Q: What does optB88-vdW give for barium oxide (BaO) (#186)?
A: The theoretical direct gap Eg,dir is 2.438 eV.
In the lab, BaO (NaCl type, Fm-3m) shows a smallest direct gap of 3.98 eV (single crystal, 2 K, direct gap at X point).

Task: estimate the DFT-r2SCAN result for yttrium disilicate (Y₂Si₂O₇) (#11) ((001) plane strained biaxially by +2%).
Answer: electron effective mass 0.49 m_0

Task: estimate the DFT-r2SCAN result for KBiHf₂O₆ (#38).
Answer: volume 14.0 A^3/atom

Q: What does MACE-MPA-0 (machine-learned potential) give for GdTiO₃ (#194)?
A: The volume is 13.2 A^3/atom.

Task: estimate the PET-OMat-S (machine-learned potential) result for GeSnC₂ (#156).
Answer: volume 14.8 A^3/atom

Task: estimate the PBEsol+D3(BJ)-ATM result for VZnGa (#194).
Answer: density of states within about 0.2 eV of the Fermi energy 0.610 states/eV per atom, spin polarisation in the vicinity of the Fermi level 42.77 %, largest single-site spin moment (m_max) 0.927 Bohr magnetons, MAE per atom (> 0 for easy axis) -0.065 meV/atom, magnetocrystalline anisotropy constant K (K > 0 for an easy axis) -0.779 MJ/m³ and orbital moment m_orb of the most strongly magnetic element -0.014 Bohr magnetons

Q: What does PBEsol+DMFT give for LiScRhSb (#216)?
A: The theoretical band gap is 0.85 eV.

Q: What does rVV10 give for C₆Cl₂N₂S₄ (#14) ((001) plane strained biaxially by +2.4%)?
A: The total energy per atom referenced to zero strain is 1.286 meV/atom and the mean biaxial stress (tension positive) is 0.497 GPa.